Simulation summary

| Crystal | Symmetry | Method | Shear modulus (Hill average) [GPa] | Young's modulus (Hill average) [GPa] | Highest zone-centre vibration of the computed cell [cm⁻¹] | Energy of mixing from InAl2SbAs2 and InGa2SbAs2 in the Imm2 structure [meV/atom] | Poisson's ratio (Hill average) | Vickers hardness (empirical estimate) [GPa] |
|---|---|---|---|---|---|---|---|---|
| InAlGaSbAs2 | C2 | PET-OMAD-S+D3(BJ) (machine-learned potential) | 25.94 | 68.04 | 340.8 | 2.093 | 0.311 | 3.918 |